Relaxed structures from a DFT study of interstitial O near the interface of Al2SiO5 on GaN(0001)

They can include metastable forms and reference structures, such as a clean host or a free molecule. Learned potentials proposed many of the starting structures, and made any amorphous part.

A periodic cell (Al30Ga75H4N75O77Si15, charge +1, net moment 1 μB), relaxed in r2SCAN:
276
Lattice="11.4785 0 0 -0.4415 11.47 0 0.5053 -0.5656 23.5528" pbc="T T T"
N 3.6 0.908 0.032
N 8.098 5.527 0.036
N 10.301 7.824 0.038
N 1.01 10.121 0.032
N 0.481 1.646 0.051
N 2.702 3.93 0.066
N 9.402 10.86 0.064
Ga 8.48 0.714 0.486
Ga 5.399 1.462 0.5
Ga 7.576 3.715 0.539
N 4.971 6.263 0.519
Ga 10.701 2.988 0.639
Ga 4.496 4.435 0.597
Ga 1.436 5.268 0.618
Ga 9.898 5.984 0.603
Ga 6.771 6.833 0.587
Ga 3.61 7.547 0.562
Ga 0.592 8.32 0.648
Ga 5.891 9.82 0.553
Ga 2.822 10.556 0.6
Ga 2.251 2.168 0.695
Ga 8.958 9.069 0.702
Ga -0.316 11.366 0.717
N 8.488 0.672 2.47
N 5.416 1.408 2.48
N 7.613 3.723 2.505
N 5.877 9.861 2.51
N 2.759 10.621 2.55
N 2.296 2.173 2.619
N 10.705 2.963 2.586
N 4.505 4.39 2.583
N 1.443 5.268 2.564
N 9.857 6.019 2.558
N 6.832 6.815 2.577
N 3.583 7.594 2.605
N 0.555 8.328 2.575
N 8.963 9.092 2.621
N -0.331 11.362 2.634
Ga 4.989 6.252 2.701
Ga 6.739 0.163 3.169
Ga 3.655 0.917 3.205
Ga 8.927 2.449 3.165
Ga 5.861 3.185 3.17
Ga 2.751 3.972 3.21
Ga 11.162 4.746 3.212
Ga 8.083 5.499 3.179
Ga 1.848 7.042 3.208
Ga 10.277 7.803 3.229
Ga 7.182 8.583 3.208
Ga 4.1 9.371 3.152
Ga 1.015 10.1 3.244
Ga 9.367 10.883 3.22
Ga 0.537 1.681 3.252
O 5.068 6.173 4.968
N 6.735 0.151 5.134
N 8.945 2.437 5.124
N 5.871 3.192 5.126
N 8.082 5.486 5.136
N 1.86 7.036 5.144
N 4.096 9.354 5.105
N 3.641 0.913 5.164
N 0.553 1.682 5.198
N 2.76 3.992 5.168
N 11.167 4.743 5.161
N 10.279 7.816 5.177
N 7.151 8.57 5.163
N 1.001 10.105 5.194
N 9.374 10.869 5.168
Ga 3.679 7.525 5.487
Ga 4.54 4.438 5.748
Ga 6.778 6.77 5.744
Ga 11.581 -0.103 5.838
Ga 8.494 0.668 5.795
Ga 5.404 1.418 5.784
Ga 2.321 2.196 5.821
Ga 10.702 2.963 5.789
Ga 7.629 3.704 5.771
Ga 1.446 5.27 5.812
Ga 9.848 6.024 5.782
Ga 8.932 9.083 5.803
Ga 5.828 9.844 5.806
Ga 0.574 8.336 5.856
Ga 2.759 10.591 5.853
N 4.054 7.164 7.298
N 8.486 0.676 7.745
N 5.387 1.426 7.731
N 10.699 2.979 7.739
N 7.624 3.706 7.723
N 4.548 4.42 7.696
N 9.86 6.032 7.726
N 6.794 6.748 7.689
N 3.131 8.059 7.715
N 11.539 -0.077 7.802
N 2.287 2.258 7.786
N 1.444 5.319 7.76
N 0.425 8.412 7.802
N 8.868 9.101 7.754
N 5.773 9.85 7.764
N 2.683 10.743 7.81
Ga 8.11 5.492 8.314
Ga 6.718 0.174 8.36
Ga 3.62 1.001 8.431
Ga 0.52 1.706 8.403
Ga 8.949 2.452 8.382
Ga 5.86 3.183 8.364
Ga 2.763 4.043 8.395
Ga 11.164 4.749 8.37
Ga 5.12 6.108 8.423
Ga 10.186 7.836 8.392
Ga 7.109 8.561 8.368
Ga 9.332 10.862 8.432
Ga 1.677 7.111 8.473
Ga 4.001 9.527 8.528
Ga 0.953 10.165 8.492
N 8.069 5.541 10.24
N 6.704 0.221 10.284
N 8.945 2.482 10.342
N 5.814 3.259 10.309
N 11.16 4.75 10.319
N 4.935 6.258 10.339
N 10.276 7.814 10.334
N 7.119 8.563 10.309
N 3.628 0.938 10.401
N 0.497 1.695 10.369
N 2.737 4.02 10.364
N 1.844 7.059 10.372
N 4.056 9.339 10.446
N 9.297 10.852 10.411
N 0.963 10.178 10.519
Ga 2.276 2.221 10.901
Ga 7.596 3.786 10.858
Ga 9.824 6.033 10.871
Ga 6.717 6.777 10.905
Ga 5.841 9.886 10.937
Ga 8.434 0.708 10.976
Ga 5.398 1.464 10.952
Ga 10.69 3.002 10.99
Ga 4.497 4.503 11.046
Ga 1.419 5.294 10.986
Ga 0.544 8.341 10.998
Ga 8.883 9.023 11.027
Ga 11.467 -0.058 11.064
Ga 3.616 7.532 11.087
Ga 2.788 10.627 11.167
H 8.972 8.686 12.512
O 6.013 10.351 12.64
O 7.56 3.828 12.704
O 9.781 5.668 12.712
O 6.822 6.404 12.685
O 8.345 1.078 12.841
O 5.447 1.814 12.811
O 2.227 2.087 12.765
O 0.962 8.199 12.803
O 11.07 0.368 12.915
O 11.094 3.153 12.894
O 4.159 4.168 12.897
O 1.165 5.464 12.872
O 3.551 7.073 12.864
O 3.301 10.528 12.927
Al 7.108 2.256 13.409
Al 0.602 1.77 13.524
Al 11.13 4.827 13.497
Al 8.177 5.43 13.509
Al 3.861 2.249 13.607
Al 2.125 6.692 13.776
Al 9.493 0.178 13.909
Si 6.435 10.079 14.133
O 8.121 10.094 14.065
Si 0.542 8.849 14.231
Al 6.349 7.051 14.296
Si 4.261 4.786 14.424
Si 2.855 10.844 14.426
O 10.481 8.921 14.504
O 1.321 10.242 14.467
O 8.126 7.042 14.612
O 3.445 0.947 14.72
O 5.919 8.649 14.655
O 5.538 5.616 14.847
O 8.723 4.479 14.884
Al 8.826 8.636 14.88
O 7.133 2.359 15.08
O 4.087 3.278 15.119
O 2.917 5.519 15.059
O 1.139 7.558 15.116
O 6.448 -0.281 15.189
O 0.759 1.689 15.196
O 11.183 5.233 15.269
O 9.712 0.73 15.498
O 3.53 10.296 15.873
Si 9.748 4.743 16.023
Al 0.083 6.745 16.455
O 8.616 9.178 16.475
Al 1.016 0.783 16.581
Si 6.657 2.421 16.559
Al 5.584 -0.355 16.674
Al 3.571 2.369 16.685
O 5.277 1.527 16.837
O 10.079 3.35 16.841
O 1.74 3.497 16.895
Al 2.741 5.025 16.899
O 0.727 10.542 16.9
Al 9.463 1.373 17.03
O 9.698 6.104 16.951
O 6.582 3.891 17.163
O 2.641 0.965 17.319
O 1.458 6.164 17.423
Al 2.627 10.638 17.425
O 7.742 1.613 17.548
O 3.888 6.626 17.532
O 11.139 8.116 17.464
O 6.748 6.82 17.558
Al 11.7 3.228 17.666
O 3.952 3.868 17.709
O 6.525 10.16 17.788
O 11.286 1.383 17.887
Si 8.129 9.699 17.869
Si 0.372 9.401 18.013
Al 8.437 6.751 18.18
O 2.014 9.044 18.221
O 4.187 10.819 18.24
O 9.349 -0.289 18.253
Si 5.332 6.943 18.286
Al 2.445 7.313 18.409
Al 5.51 4.046 18.501
O 8.389 8.431 18.873
O 11.31 4.132 19.102
O 4.972 8.277 19.132
Al 5.408 10.023 19.201
O 11.224 10.189 19.241
Al 10.734 0.149 19.262
O 8.787 5.312 19.257
O 5.403 5.624 19.341
Al 7.524 1.789 19.407
O 9.177 2.552 19.415
O 6.18 2.896 19.642
Si 9.764 4.104 19.624
O 7.1 0.154 20.032
O 2.22 6.91 20.026
O 10.681 0.905 20.908
O 5.393 9.962 21.045
Al 5.671 5.946 21.074
O 1.772 -0.386 21.294
O 7.678 2.133 21.331
O 1.418 2.547 21.287
O 10.148 3.835 21.255
O 2.385 4.686 21.302
O 9.441 7.263 21.263
O 6.394 7.501 21.28
O 8.081 9.858 21.314
O 4.595 2.45 21.412
O 0.38 6.024 21.448
O 0.278 8.623 21.426
O 2.96 9.012 21.371
Al 9.451 2.167 21.531
Si 6.18 2.931 21.536
Si 2.453 6.314 21.495
Si 6.78 10.782 21.463
Al 0.493 4.213 21.556
O 6.407 4.53 21.62
O 4.125 6.63 21.584
Al 7.989 8.134 21.622
Al 4.623 8.432 21.617
Al 0.838 0.969 21.748
Al 3.066 3.143 21.776
Si 10.921 7.294 21.838
Si 1.548 9.579 21.812
H 4.059 0.366 22.564
H 8.605 4.979 22.569
H 9.912 10.225 22.597
N 7.197 -0.359 23.233
N 9.478 1.925 23.421
N 6.315 2.66 23.42
N 2.331 6.507 23.368
N 11.71 4.153 23.493
N 7.774 8.036 23.533
N 4.652 8.734 23.522

A periodic cell (Al30Ga75H4N75O77Si15, charge +2, net moment 2 μB), relaxed in r2SCAN:
276
Lattice="11.4785 0 0 -0.4415 11.47 0 0.5053 -0.5656 23.5528" pbc="T T T"
N 3.599 0.912 0.03
N 0.479 1.651 0.047
N 8.094 5.529 0.031
N 10.299 7.827 0.037
N 1.009 10.124 0.032
N 2.699 3.934 0.063
N 9.4 10.864 0.059
Ga 8.479 0.719 0.477
Ga 5.398 1.464 0.494
Ga 7.574 3.716 0.531
N 4.966 6.268 0.542
Ga 3.602 7.553 0.541
Ga 5.892 9.826 0.544
Ga 10.698 2.992 0.63
Ga 4.491 4.429 0.588
Ga 1.432 5.269 0.611
Ga 9.896 5.986 0.594
Ga 6.776 6.841 0.573
Ga 0.587 8.325 0.644
Ga 2.82 10.561 0.592
Ga 2.248 2.171 0.687
Ga 8.956 9.074 0.692
Ga -0.318 11.371 0.708
N 8.488 0.675 2.466
N 5.416 1.412 2.478
N 7.611 3.726 2.502
N 5.878 9.866 2.509
N 2.758 10.626 2.549
N 2.294 2.178 2.615
N 10.703 2.965 2.581
N 4.503 4.396 2.588
N 1.44 5.27 2.565
N 9.854 6.02 2.554
Ga 4.988 6.256 2.633
N 6.83 6.818 2.578
N 3.584 7.597 2.638
N 0.551 8.331 2.576
N 8.96 9.095 2.616
N -0.333 11.365 2.628
Ga 4.103 9.386 3.139
Ga 6.741 0.169 3.16
Ga 3.655 0.926 3.192
Ga 0.535 1.684 3.242
Ga 8.926 2.452 3.156
Ga 5.861 3.189 3.162
Ga 2.749 3.974 3.203
Ga 11.157 4.745 3.202
Ga 8.08 5.5 3.17
Ga 1.836 7.041 3.199
Ga 10.269 7.804 3.216
Ga 7.181 8.586 3.199
Ga 1.011 10.106 3.231
Ga 9.365 10.886 3.21
O 5.051 6.19 5.048
N 6.736 0.154 5.13
N 8.944 2.44 5.119
N 5.87 3.196 5.124
N 8.078 5.487 5.134
N 4.095 9.355 5.118
N 3.642 0.919 5.158
N 0.552 1.681 5.193
N 2.757 3.991 5.167
N 11.165 4.743 5.156
N 1.866 7.039 5.16
N 10.274 7.814 5.17
N 7.151 8.573 5.161
N 1 10.106 5.186
N 9.375 10.87 5.163
Ga 3.697 7.513 5.373
Ga 4.533 4.421 5.746
Ga 6.794 6.777 5.744
Ga 11.579 -0.101 5.83
Ga 8.498 0.672 5.786
Ga 5.409 1.419 5.777
Ga 2.316 2.196 5.814
Ga 10.7 2.96 5.78
Ga 7.629 3.704 5.767
Ga 1.44 5.261 5.805
Ga 9.847 6.02 5.773
Ga 0.556 8.339 5.828
Ga 8.933 9.089 5.794
Ga 5.837 9.852 5.799
Ga 2.756 10.611 5.824
N 4.027 7.199 7.29
N 8.498 0.676 7.738
N 5.386 1.421 7.726
N 10.698 2.966 7.732
N 7.62 3.707 7.721
N 4.537 4.421 7.697
N 9.863 6.03 7.72
N 6.788 6.758 7.692
N 8.885 9.098 7.749
N 11.553 -0.092 7.798
N 2.291 2.238 7.782
N 1.437 5.289 7.755
N 0.472 8.394 7.784
N 5.8 9.855 7.759
N 2.701 10.696 7.794
N 3.268 7.915 8.006
Ga 8.116 5.49 8.315
Ga 6.738 0.188 8.36
Ga 3.62 0.985 8.424
Ga 0.519 1.695 8.404
Ga 8.95 2.451 8.383
Ga 5.86 3.175 8.366
Ga 2.758 4.02 8.406
Ga 11.149 4.727 8.372
Ga 5.161 6.065 8.422
Ga 10.2 7.834 8.382
Ga 7.13 8.566 8.38
Ga 9.342 10.863 8.433
Ga 1.601 7.039 8.51
Ga 0.961 10.156 8.501
Ga 4.067 9.602 8.563
N 8.068 5.541 10.236
N 6.708 0.22 10.28
N 8.945 2.481 10.339
N 5.812 3.259 10.306
N 11.159 4.745 10.317
N 4.934 6.257 10.32
N 10.283 7.812 10.32
N 7.125 8.565 10.316
N 3.63 0.925 10.392
N 0.497 1.691 10.365
N 2.736 4.013 10.367
N 1.833 7.05 10.386
N 9.3 10.852 10.407
N 4.062 9.342 10.456
N 0.967 10.172 10.517
Ga 2.276 2.211 10.902
Ga 7.597 3.785 10.86
Ga 9.825 6.032 10.871
Ga 6.719 6.777 10.908
Ga 8.438 0.708 10.981
Ga 5.399 1.461 10.954
Ga 10.689 2.997 10.996
Ga 1.415 5.278 11.009
Ga 0.538 8.342 11.015
Ga 8.893 9.023 11.027
Ga 5.855 9.89 10.957
Ga 11.468 -0.059 11.069
Ga 4.497 4.5 11.053
Ga 3.615 7.526 11.088
Ga 2.785 10.625 11.185
H 9.004 8.688 12.51
O 6.014 10.382 12.648
O 7.558 3.826 12.703
O 9.778 5.668 12.707
O 6.814 6.398 12.682
O 8.351 1.077 12.842
O 5.447 1.813 12.806
O 2.229 2.077 12.76
O 0.955 8.197 12.808
O 11.073 0.364 12.914
O 11.095 3.15 12.891
O 4.157 4.166 12.897
O 1.156 5.458 12.881
O 3.542 7.06 12.854
O 3.302 10.496 12.933
Al 7.11 2.253 13.411
Al 0.604 1.767 13.528
Al 11.118 4.822 13.51
Al 8.175 5.428 13.511
Al 3.861 2.24 13.611
Al 2.124 6.684 13.786
Al 9.495 0.172 13.914
Si 6.436 10.08 14.139
O 8.122 10.085 14.064
Si 0.538 8.846 14.24
Al 6.344 7.047 14.298
Si 4.26 4.778 14.428
Si 2.854 10.83 14.431
O 10.477 8.911 14.514
O 1.316 10.239 14.469
O 8.12 7.035 14.608
O 5.909 8.647 14.636
O 3.449 0.933 14.708
O 5.539 5.608 14.844
O 8.746 4.47 14.872
Al 8.823 8.628 14.891
O 7.133 2.359 15.08
O 4.082 3.27 15.118
O 2.918 5.516 15.06
O 1.143 7.557 15.12
O 6.454 -0.284 15.201
O 0.762 1.695 15.197
O 11.188 5.234 15.277
O 9.716 0.729 15.499
O 3.529 10.29 15.878
Si 9.751 4.743 16.029
Al 0.08 6.748 16.461
O 8.599 9.165 16.484
Al 1.014 0.79 16.584
Si 6.659 2.422 16.561
Al 5.581 -0.352 16.682
Al 3.571 2.376 16.698
O 5.277 1.531 16.84
O 10.079 3.356 16.854
O 1.739 3.499 16.908
Al 2.737 5.03 16.905
O 9.691 6.108 16.948
O 0.723 10.548 16.902
Al 9.463 1.369 17.033
O 6.587 3.895 17.16
O 2.641 0.969 17.316
O 1.454 6.168 17.428
Al 2.622 10.641 17.427
O 3.884 6.635 17.525
O 11.134 8.121 17.463
O 7.745 1.618 17.552
O 6.742 6.831 17.552
Al 11.699 3.232 17.681
O 3.954 3.878 17.707
O 6.519 10.163 17.797
O 11.283 1.386 17.892
Si 8.122 9.699 17.877
Si 0.367 9.405 18.014
Al 8.431 6.758 18.178
O 2.009 9.049 18.223
O 4.181 10.825 18.244
O 9.348 -0.29 18.252
Si 5.327 6.952 18.28
Al 2.444 7.321 18.406
Al 5.514 4.055 18.496
O 8.381 8.433 18.886
O 11.311 4.138 19.119
O 4.963 8.278 19.139
Al 5.398 10.024 19.203
O 11.221 10.189 19.246
Al 10.731 0.148 19.264
O 8.781 5.319 19.256
O 5.399 5.632 19.334
Al 7.522 1.799 19.408
O 9.175 2.56 19.427
O 6.179 2.91 19.645
Si 9.759 4.114 19.629
O 7.104 0.167 20.038
O 2.23 6.916 20.024
O 10.678 0.909 20.908
O 5.395 9.968 21.046
Al 5.662 5.954 21.06
O 1.773 -0.381 21.295
O 7.673 2.149 21.336
O 1.415 2.551 21.283
O 10.142 3.849 21.262
O 2.386 4.689 21.3
O 9.443 7.261 21.262
O 6.39 7.505 21.281
O 8.083 9.865 21.314
O 4.591 2.442 21.413
O 0.277 8.629 21.426
O 2.96 9.018 21.375
Al 9.448 2.176 21.523
Si 6.172 2.936 21.531
Al 0.492 4.216 21.542
O 0.394 6.033 21.451
Si 2.444 6.316 21.493
Si 6.781 10.788 21.46
O 6.376 4.539 21.636
O 4.122 6.633 21.599
Al 7.99 8.139 21.604
Al 4.623 8.437 21.61
Al 0.835 0.973 21.742
Al 3.065 3.143 21.768
Si 10.923 7.299 21.835
Si 1.548 9.585 21.809
H 4.059 0.371 22.562
H 8.607 4.98 22.564
H 9.91 10.229 22.592
N 7.196 -0.356 23.234
N 9.475 1.93 23.417
N 6.312 2.663 23.422
N 2.326 6.509 23.374
N 11.709 4.157 23.487
N 7.773 8.041 23.525
N 4.651 8.737 23.524

A periodic cell (Al30Ga75H4N75O77Si15, charge +2), relaxed in r2SCAN:
276
Lattice="11.4785 0 0 -0.4415 11.47 0 0.5053 -0.5656 23.5528" pbc="T T T"
N 3.605 0.937 0.04
N 8.099 5.532 0.029
N 10.308 7.84 0.041
N 1.028 10.14 0.024
N 0.489 1.671 0.054
N 2.704 3.964 0.078
N 9.413 10.871 0.063
Ga 8.494 0.729 0.482
Ga 5.412 1.468 0.496
Ga 7.583 3.716 0.53
N 4.958 6.299 0.523
Ga 3.574 7.616 0.459
Ga 5.905 9.839 0.548
Ga 10.707 3.006 0.644
Ga 4.493 4.432 0.608
Ga 1.444 5.304 0.637
Ga 9.9 6 0.605
Ga 6.796 6.845 0.582
Ga 2.83 10.591 0.603
Ga 2.254 2.195 0.699
Ga 0.592 8.348 0.657
Ga 8.957 9.084 0.692
Ga -0.306 11.385 0.705
N 8.49 0.686 2.469
N 5.421 1.432 2.483
N 7.617 3.737 2.511
N 3.514 7.681 2.466
N 5.866 9.866 2.521
N 2.303 2.207 2.625
N 10.708 2.984 2.59
N 4.517 4.453 2.608
N 1.452 5.305 2.591
N 9.846 6.035 2.56
Ga 4.921 6.341 2.578
N 6.795 6.815 2.587
N 0.549 8.349 2.587
N 8.951 9.102 2.616
N 2.761 10.646 2.558
N -0.332 11.383 2.625
Ga 6.741 0.176 3.165
Ga 3.661 0.947 3.199
Ga 0.54 1.701 3.248
Ga 8.932 2.461 3.168
Ga 5.867 3.211 3.177
Ga 2.76 4.003 3.226
Ga 11.164 4.765 3.213
Ga 8.075 5.505 3.188
Ga 1.862 7.079 3.234
Ga 10.267 7.818 3.222
Ga 7.173 8.59 3.212
Ga 4.088 9.382 3.173
Ga 1.01 10.126 3.237
Ga 9.367 10.896 3.211
O 4.543 6.702 4.615
N 6.75 0.137 5.131
N 8.955 2.44 5.128
N 5.898 3.139 5.139
N 4.062 9.429 5.149
N 3.645 0.958 5.162
N 0.551 1.689 5.195
N 2.763 3.99 5.184
N 11.195 4.743 5.161
N 8.152 5.473 5.151
N 1.802 7.084 5.188
N 10.25 7.824 5.175
N 7.169 8.578 5.17
N 0.992 10.128 5.189
N 9.38 10.882 5.162
N 5.303 5.963 5.375
Ga 11.575 -0.085 5.838
Ga 8.502 0.675 5.799
Ga 5.429 1.383 5.798
Ga 2.302 2.201 5.831
Ga 10.708 2.968 5.795
Ga 7.646 3.699 5.787
Ga 1.457 5.271 5.826
Ga 9.895 6.015 5.796
Ga 0.495 8.372 5.846
Ga 8.94 9.114 5.81
Ga 5.845 9.847 5.816
Ga 2.733 10.685 5.841
Ga 4.522 4.263 5.865
Ga 6.969 6.808 5.855
Ga 3.407 7.809 5.864
N 8.505 0.672 7.748
N 5.396 1.434 7.741
N 10.709 2.967 7.744
N 7.618 3.716 7.736
N 9.854 6.029 7.735
N 3.651 7.557 7.73
N 11.573 -0.105 7.799
N 2.311 2.191 7.793
N 4.516 4.463 7.78
N 1.452 5.268 7.762
N 6.749 6.788 7.771
N 0.569 8.354 7.793
N 8.939 9.084 7.761
N 5.837 9.849 7.762
N 2.751 10.607 7.799
Ga 6.733 0.178 8.373
Ga 3.65 0.914 8.435
Ga 0.527 1.683 8.412
Ga 8.954 2.452 8.392
Ga 5.855 3.206 8.403
Ga 2.745 3.984 8.431
Ga 11.165 4.744 8.381
Ga 8.09 5.498 8.35
Ga 4.96 6.26 8.393
Ga 1.879 7.048 8.42
Ga 10.278 7.815 8.394
Ga 7.173 8.587 8.41
Ga 9.359 10.861 8.441
Ga 4.083 9.334 8.46
Ga 0.991 10.133 8.497
N 6.717 0.208 10.29
N 8.953 2.473 10.347
N 5.822 3.244 10.331
N 11.169 4.743 10.321
N 8.078 5.531 10.261
N 4.936 6.252 10.345
N 1.894 7.051 10.339
N 10.306 7.802 10.326
N 7.148 8.56 10.34
N 3.641 0.905 10.394
N 0.503 1.677 10.369
N 2.737 3.993 10.379
N 4.072 9.291 10.398
N 9.31 10.844 10.41
N 0.977 10.158 10.503
Ga 2.285 2.191 10.902
Ga 7.605 3.773 10.877
Ga 9.836 6.028 10.879
Ga 6.714 6.762 10.904
Ga 5.844 9.875 10.94
Ga 8.446 0.699 10.986
Ga 5.406 1.445 10.963
Ga 10.701 2.992 10.991
Ga 4.504 4.497 11.045
Ga 1.432 5.29 10.977
Ga 0.579 8.315 10.977
Ga 8.919 9.015 11.035
Ga 11.482 -0.078 11.067
Ga 3.64 7.513 11.125
Ga 2.809 10.586 11.13
H 9.05 8.694 12.52
O 5.982 10.349 12.647
O 7.559 3.811 12.716
O 9.775 5.657 12.715
O 6.804 6.383 12.685
O 8.345 1.062 12.849
O 5.45 1.799 12.815
O 2.225 2.068 12.758
O 0.927 8.176 12.796
O 11.066 0.35 12.909
O 11.094 3.142 12.887
O 4.154 4.153 12.893
O 1.159 5.461 12.857
O 3.544 7.073 12.895
O 3.282 10.458 12.896
Al 7.11 2.241 13.424
Al 0.598 1.755 13.513
Al 11.13 4.817 13.491
Al 8.168 5.424 13.511
Al 3.859 2.234 13.601
Al 2.108 6.682 13.786
Al 9.49 0.152 13.913
Si 6.418 10.059 14.136
O 8.105 10.069 14.057
Si 0.513 8.834 14.224
Al 6.326 7.032 14.293
Si 4.24 4.769 14.421
O 1.294 10.23 14.441
Si 2.835 10.81 14.386
O 10.458 8.908 14.539
O 8.106 7.03 14.608
O 5.895 8.63 14.648
O 3.452 0.908 14.678
O 8.691 4.468 14.888
O 5.511 5.602 14.854
Al 8.799 8.62 14.902
O 2.887 5.493 15.046
O 7.126 2.329 15.098
O 4.063 3.258 15.116
O 1.117 7.55 15.116
O 6.45 -0.309 15.212
O 0.744 1.676 15.182
O 11.165 5.22 15.26
O 9.708 0.695 15.506
O 3.502 10.268 15.841
Si 9.73 4.727 16.013
Al 11.529 6.736 16.454
O 8.529 9.148 16.494
Al 0.967 0.758 16.562
Si 6.639 2.412 16.574
Al 5.523 -0.334 16.654
Al 3.516 2.365 16.68
O 5.25 1.522 16.843
O 10.062 3.332 16.821
O 1.723 3.473 16.862
Al 2.705 5.01 16.878
O 9.676 6.091 16.938
O 0.676 10.515 16.879
Al 9.441 1.352 17.033
O 6.538 3.886 17.168
O 2.605 0.936 17.278
O 1.43 6.152 17.413
Al 2.57 10.609 17.373
O 3.858 6.589 17.471
O 6.731 6.82 17.545
O 11.093 8.098 17.476
O 7.734 1.641 17.583
Al 11.682 3.216 17.64
O 3.902 3.849 17.714
O 11.271 1.376 17.884
Si 8.108 9.697 17.902
O 6.509 10.185 17.878
Si 0.333 9.385 18.011
O 9.356 -0.304 18.235
Al 8.428 6.756 18.168
Si 5.295 6.895 18.225
O 1.979 9.025 18.187
O 4.129 10.785 18.202
Al 2.43 7.302 18.377
Al 5.455 4.022 18.496
O 8.372 8.42 18.9
O 11.325 4.179 19.045
O 4.875 8.197 19.103
Al 5.291 9.896 19.125
O 11.214 10.187 19.246
Al 10.72 0.15 19.269
O 8.789 5.337 19.268
O 5.357 5.611 19.309
Al 7.564 1.918 19.442
O 9.224 2.6 19.413
Si 9.803 4.152 19.615
O 6.142 2.928 19.671
O 2.233 6.936 20.007
O 7.396 0.349 20.215
O 10.685 0.936 20.907
O 5.472 10.017 20.924
Al 5.597 6.01 21.014
O 10.212 3.881 21.243
O 6.383 7.531 21.247
O 1.751 -0.356 21.291
O 1.43 2.577 21.304
O 2.419 4.707 21.3
O 9.466 7.239 21.27
O 2.99 9.116 21.321
O 8.133 9.824 21.345
O 4.591 2.408 21.447
O 7.725 2.462 21.362
O 0.308 8.631 21.426
Si 6.867 10.797 21.45
Al 9.469 2.224 21.52
O 0.437 6.051 21.458
Si 2.412 6.337 21.482
Si 6.147 2.988 21.558
Al 0.526 4.228 21.58
O 4.095 6.712 21.605
Al 8.001 8.11 21.595
Al 4.636 8.513 21.586
Al 0.832 1.001 21.748
O 6.181 4.598 21.704
Al 3.084 3.159 21.782
Si 10.944 7.31 21.842
Si 1.563 9.616 21.797
H 4.067 0.404 22.572
H 8.619 4.985 22.561
H 9.911 10.235 22.595
N 7.217 -0.356 23.233
N 9.49 1.94 23.417
N 6.311 2.675 23.447
N 2.311 6.533 23.356
N 11.723 4.177 23.511
N 7.773 8.033 23.524
N 4.67 8.799 23.478
